Simulation summary

Within HSE06, Mg5Cd3S8 [P-4] is found to have an a of 5.739 Å and a lattice parameter c of 11.48 Å.

Within HSE06, a Se_O center (site 1 of 3) in keatite (SiO2) (1 in 24) is found to have an a of 7.497 Å, a lattice parameter c of 9.182 Å, an average bond length at the dopant site (2 nearest neighbors) of 2.234 Å and a per-atom volume change ΔV/V0 of 0.915 %.

Within r²SCAN, a Zn_Li center in LiCl [No. 216] (1 in 27) is found to have an a of 5.495 Å, an average bond length at the dopant site (4 nearest neighbors) of 2.610 Å and a per-atom volume change ΔV/V0 of 1.549 %.

Within PBEsol, a C_N center (site 4 of 8) in Cr2HfZrN4 [No. 160] (12.5% C) is found to have an a of 3.121 Å, a lattice parameter c of 57.10 Å, an average bond length at the dopant site (6 nearest neighbors) of 2.073 Å and a per-atom volume change ΔV/V0 of 0.106 %.

Sr3Ag2Fe2O5S2 [No. 139] was studied in r²SCAN (remark: not the ground state), where its a equals 3.957 Å and its lattice parameter c equals 27.66 Å.

Within r²SCAN, Y2AlCo3 [R-3m] is found to have an a of 5.321 Å, a lattice parameter c of 11.55 Å, a theoretical density of 6.712 g/cm^3, a mean nearest-neighbor separation of 2.579 Å and an avg. distance from Co to its 12 NNs of 2.783 Å.

Within r2SCAN+D3(BJ), Pb substituting for Sb (site 2 of 2) in MgSb4Te7 [P-3m1] (1 in 12) is found to have an a of 4.277 Å, a lattice parameter c of 23.98 Å, an average bond length at the dopant site (6 nearest neighbors) of 3.193 Å and a per-atom volume change ΔV/V0 of -0.170 %.

I substituting for S (site 1 of 3) in TiPt4S3Se7 [P3m1] (1 in 9) was studied in r2SCAN+D3(BJ), where its a equals 3.646 Å, its lattice parameter c equals 27.93 Å, its average bond length at the dopant site (3 nearest neighbors) equals 2.776 Å and its per-atom volume change ΔV/V0 equals 3.326 %.

A Nb_Ta center in Hf3TaMn4 [No. 123] (1 in 4) was studied in r²SCAN, where its a equals 3.126 Å, its lattice parameter c equals 12.62 Å, its average bond length at the dopant site (8 nearest neighbors) equals 2.659 Å and its per-atom volume change ΔV/V0 equals 0.050 %.

Within r²SCAN, a P_S center in Lu2S2Te [No. 71] (1 in 10) is found to have an a of 4.107 Å, a b-axis lattice constant of 5.287 Å, a lattice parameter c of 12.97 Å, an average bond length at the dopant site (4 nearest neighbors) of 2.704 Å and a per-atom volume change ΔV/V0 of -0.026 %.

Within HSE06, cubic CaGeO3 perovskite is found to have an a of 3.731 Å, a theoretical density of 5.139 g/cm^3, a mean nearest-neighbor separation of 2.020 Å and an avg. distance from Ge to its 6 NNs of 1.865 Å. In the lab, CaGeO3 (perovskite, Pnma) shows a density of 5.17 g/cm³.

An Al_Zn center in Mg5Zn [No. 47] (1 in 12) was studied in PBEsol, where its a equals 3.100 Å, its b-axis lattice constant equals 3.124 Å, its lattice parameter c equals 12.95 Å, its average bond length at the dopant site (12 nearest neighbors) equals 2.953 Å and its per-atom volume change ΔV/V0 equals 0.245 %.

A Ge_Sb center in Sc2AsSb [No. 166] (1 in 7) was studied in r²SCAN, where its a equals 3.978 Å, its lattice parameter c equals 19.84 Å, its average bond length at the dopant site (6 nearest neighbors) equals 2.801 Å and its per-atom volume change ΔV/V0 equals -1.299 %.

An As_Se center (site 2 of 7) in Be3Cd2Zn2Se7 [No. 8] (1 in 21) was studied in r²SCAN, where its a equals 6.793 Å, its b-axis lattice constant equals 3.922 Å, its lattice parameter c equals 23.07 Å, its average bond length at the dopant site (4 nearest neighbors) equals 2.321 Å and its per-atom volume change ΔV/V0 equals -0.300 %.

Within r2SCAN+rVV10, TaWSe3Te [No. 44] is found to have an a of 3.434 Å, a b-axis lattice constant of 26.84 Å and a lattice parameter c of 5.940 Å.

Within HSE06, InSnI3 [No. 12] is found to have an a of 15.53 Å, a b-axis lattice constant of 4.618 Å, a lattice parameter c of 12.75 Å, a theoretical density of 4.654 g/cm^3, a mean nearest-neighbor separation of 3.158 Å and a lattice parameter β (conventional cell) of 106.6 °.